Computed values

* KLaHfFeO6 [F-43m]: vdW-DF-C09 (remark: doubtful: it includes the strain energy of another functional's geometry) enthalpy of formation -2.85 eV/atom
* MgZnO2 [R-3m, #166]: r2SCAN (remark: without LO-TO splitting) top zone-centre optical mode 635 cm⁻¹
* MgScV3O8 [Cc, #9]: PBE+U enthalpy of formation -2.89 eV/atom
* ZnSn2O5 [Cmcm, #63]: PBEsol enthalpy of formation -1.66 eV/atom
* La4Hf3O12 [R-3]: MACE-MPA-0 (machine-learned potential) K0 146 GPa
* anatase HfO2, (001) plane strained biaxially by -3%: PBE0@PBE theoretical band gap 7.39 eV; vs measured: unstrained HfO2 (phase not stated): band gap 5.9 eV
* 2H-WSe2, (0001) plane strained biaxially by +2.4%: GFN1-xTB (tight binding) strain-induced change in total energy 13.10 meV per atom, average of the two in-plane principal stresses (tension taken as positive) 4.465 GPa
* TaMo2ReS8 [Imm2, #44]: optB88-vdW (remark: doubtful) CBM effective mass 0.82 m_e